Computed values

Mg₂BeHgZn₂Te₆ [C2, #5] by r2SCAN (remark: without LO-TO splitting) => maximum zone-center phonon frequency (no LO-TO splitting) 420 cm-1
La₃Sb₂Te [P3̄m1, #164] by PET-OMat-S (machine-learned potential) => bulk elastic modulus 52 GPa
Ga4N3As [Pmm2] by r²SCAN+SOC (remark: doubtful: it includes the strain energy of another functional's geometry) => formation energy per atom -0.36 eV atom⁻¹
KAgTe [P4/nmm] by PBEsol => bulk elastic modulus 26 GPa
ScZrZn₂ [Amm2, #38] by BEEF-vdW => formation energy per atom -0.24 eV atom⁻¹
TaPt2 [Immm] by PET-OMat-S (machine-learned potential) => formation energy per atom -0.76 eV atom⁻¹
Ba2AgN [R3m] by PBEsol (remark: doubtful) => direction-averaged hole mass m_h (harmonic mean) 0.708 mₑ
sodium nickel oxide [P2₁/c, #14], +3% shear strain between [100] and [010] by PBEsol+DMFT => largest screened d-shell local moment in the paramagnetic phase 1.003 Bohr magnetons, largest unscreened (instantaneous) d-shell local moment 1.372 Bohr magnetons, mass enhancement factor 3.935
BeZn2Te3 [P3m1], at 1 GPa by HSE06 => calculated energy band gap 2.73 eV
NaSrTeI [R3m, #160] by HSE06 => calculated direct gap E_g,dir 3.377 eV
BaSr₂CaPd [P4/mmm, #123] by r2SCAN => formation energy per atom -0.28 eV atom⁻¹
WNiP [P6̄2m, #189] by AM05 (remark: doubtful: the average over energy may be far from the value at the Fermi level itself, and can even change the other way) => electronic density of states near the Fermi level (within about 0.2 eV) 0.683 states/eV per atom